Within LDA (VWN)+U, a sheet of CoCl2 (space group P-3m1) (1 layer) is found to have a largest spin moment on one atom of 2.664 μB.
A (0001)-oriented surface of hcp Pb (space group P63/mmc, #194) (5.8 Å film) was studied in DFT-PBE, where its mean distance to the nearest neighbour equals 3.350 Å, its distance between the film's outermost nuclei equals 2.655 Å and its shortest distance between two atoms equals 3.350 Å.
Within DFT (LDA), diamond-cubic Ge (space group Fd-3m, #227) is found to have a bulk modulus of 73 GPa. As measured, Ge (Fd-3m) has a bulk modulus of 75 GPa (4-coordinated).
Within PET-OMat-S (machine-learned potential), a (010)-oriented surface of MoP2Zr (space group Imm2, #44) (3.4 Å film) is found to have a surface energy of 1.85 J/m².
ZnCdSnO4 (space group Pmc21) was studied in RPBE (remark: doubtful: it includes the strain energy of another functional's geometry), where its energy of mixing from Cd2SnO4 and Zn2SnO4 in the Pbam structure equals 47.07 meV/atom.
A (100)-oriented surface of Cs2I6Pd (space group I4/mmm, #139) (4.6 Å film) was studied in PET-MAD-S 1.6 (machine-learned potential), where its surface energy equals 0.14 J/m².
Within DFT (LDA), a (11-20)-oriented surface of AlGa2P3 (space group P3m1, #156) (7.8 Å film) is found to have an ionization energy of 5.64 eV.
HfN3Zr2 (space group P-3m1, #164) was studied in DFT-PBEsol, where its density of states within about 0.2 eV of the Fermi level equals 0.313 states/eV per atom, its shear modulus (Hill average) equals 165.2 GPa, its Young's modulus (Hill average) equals 413.0 GPa, its elastic constant C11 equals 484.0 GPa, its elastic constant C12 equals 151.5 GPa and its elastic constant C13 equals 190.8 GPa.